DFT results

Sb adatom at a close-packed Cu(100) step / r2SCAN+rVV10 (remark: not checked against measurements) / E_ads at the step foot (vs. free atom, negative = bound): -4.225 eV
Fe adatom at a close-packed Nb(110) step / r2SCAN+rVV10 (remark: this method missed its lab check on metal adatoms; the adatom is metastable, as it's lower once it enters or rearranges the surface; the slab's magnetism may be an artefact) / E_ads at the step foot (vs. free atom, negative = bound): -4.526 eV
a single Sb adatom at a B step (with a triangular microfacet) of Ag(111) / r2SCAN+rVV10 (remark: not checked against measurements) / E_ads at the step foot (vs. free atom, negative = bound): -3.519 eV